{"formula": "hydroxylated monoclinic HfO2 (-111) facet with 2.3 terminal OH and 2.3 μ-OH groups per nm²", "case": "surface Hf atom (bonded to 6 O, and to N of the adsorbate; 1.6 Å below the adsorbate-free surface's top heavy atom) beside the adsorbed product of the step O-Ta(NMe2)4* + H2O → O-Ta(NMe2)3(OH)* + HNMe2 (earlier: Ta(NMe2)5 binds at O-H and loses NMe2 as HNMe2), 0.76 nm⁻² coverage", "xc": "HSE06 ΔSCF on r2SCAN+rVV10 geometries", "remark": "its lab check passed, but had no case like this; the product may have lower forms; less sure for a transition metal in a compound", "XPS chemical shift of Hf 4f7/2 from the substrate component [eV]": -0.09}